[PBE] CsK3Hg4Sb4 [P2/m], +3% uniaxial strain along [100]: maximum first-shell Hg–neighbour separation r_max = 2.876 Å, average Poisson strain = -0.859 %
[LDA] Cd₃Hg₂S₂Te₃ [Cm], biaxially strained by -3% in the (001) plane: maximum first-shell Hg–neighbour separation r_max = 2.766 Å, out-of-plane strain normal to (001) = 4.128 %
[r2SCAN] HgZn₃Se₂Te₂ [Pmm2]: maximum first-shell Hg–neighbour separation r_max = 2.797 Å
[PBEsol] Hg₂P₃Cl [C2/c], +0.8% axial strain in the [100] direction: maximum first-shell Hg–neighbour separation r_max = 2.469 Å, average Poisson strain = -0.314 %
[PBEsol] Hg₂MgSTe₂ [Imm2]: maximum first-shell Hg–neighbour separation r_max = 2.808 Å
[PBEsol] Cd₇HgS₈ [Cm], biaxially strained by +1% in the (010) plane: maximum first-shell Hg–neighbour separation r_max = 2.557 Å, out-of-plane strain normal to (010) = -1.122 %
[PBE+D3(BJ)] Hg₃S₂Te [C2], biaxially strained by +2.4% in the (100) plane: maximum first-shell Hg–neighbour separation r_max = 2.446 Å, out-of-plane strain normal to (100) = -2.011 %
[PBEsol] Cd₃HgS₂Se₂ [Pmm2], biaxially strained by +0.75% in the (100) plane: maximum first-shell Hg–neighbour separation r_max = 2.655 Å, out-of-plane strain normal to (100) = -0.761 %
[r2SCAN] CdHg₂Zn₂S₅ [Imm2], biaxially strained by +0.75% in the (010) plane: maximum first-shell Hg–neighbour separation r_max = 2.569 Å, out-of-plane strain normal to (010) = -0.673 %
[PBEsol] Cd₄HgSe₂Te₃ [Imm2], biaxially strained by -1% in the (100) plane: maximum first-shell Hg–neighbour separation r_max = 2.799 Å, out-of-plane strain normal to (100) = 0.985 %
[PBE] Cd₄HgZnS₆ [Cm], at a pressure of 4 GPa: maximum first-shell Hg–neighbour separation r_max = 2.533 Å, relative volume change = -6.097 %
[PBE] MgCd₂HgSe₄ [Pmm2], +3% axial strain in the [010] direction: maximum first-shell Hg–neighbour separation r_max = 2.730 Å, average Poisson strain = -1.029 %
[LDA] Hg₃Zn₅S₈ [Pm], +1% axial strain in the [010] direction: maximum first-shell Hg–neighbour separation r_max = 2.513 Å, average Poisson strain = -0.333 %
[PBE] Cd4HgS2Te3 [Cm], -1% biaxial strain in the (100) plane: maximum first-shell Hg–neighbour separation r_max = 2.852 Å, out-of-plane strain normal to (100) = 1.018 %
[PBE] BeCd2HgTe4 [Pm], -0.75% biaxial strain in the (010) plane: maximum first-shell Hg–neighbour separation r_max = 2.861 Å, out-of-plane strain normal to (010) = 0.626 %
[r2SCAN] CdHgZn₂S₄ [Cm], biaxially strained by -2.4% in the (010) plane: maximum first-shell Hg–neighbour separation r_max = 2.529 Å, out-of-plane strain normal to (010) = 2.734 %
[r2SCAN] MgZnHgTe3 [Imm2], +2% biaxial strain in the (001) plane: maximum first-shell Hg–neighbour separation r_max = 2.850 Å, out-of-plane strain normal to (001) = -2.608 %